Computed values

BaSrGe2O6 in No. 225
functional: TPSS
remark: doubtful: it includes the strain energy of another functional's geometry
formation enthalpy: -2.23 eV atom⁻¹

NiAs-type AlAs in P63/mmc
functional: AM05
mean density of states in a window of roughly ±0.2 eV centred on EF: 0.212 states/eV per atom
average electron speed at the Fermi level: 6.397 10⁵ m/s

Be2Zn3CdSe2Te4 in No. 5, under uniaxial strain of -2% in the [100] direction
functional: DFT-LDA
theoretical minimum direct band gap: 1.085 eV

VCr3B2 in No. 42, under uniaxial strain of +0.8% in the [001] direction
functional: r2SCAN meta-GGA
lowest zone-center optical phonon frequency (negative if imaginary): -142.6 1/cm

Ta2Pb in No. 139
functional: r2SCAN+SOC
formation enthalpy: 0.28 eV atom⁻¹

NbMo in No. 74
functional: r2SCAN meta-GGA
formation enthalpy: -0.12 eV atom⁻¹

HfZrTa2Ge2 in I4mm
functional: DFT (PBEsol)
lowest zone-center optical phonon frequency (negative if imaginary): 99.54 1/cm

NbZrTa2Si2 in I4mm
functional: HSE06 hybrid DFT
bulk modulus B0: 184 GPa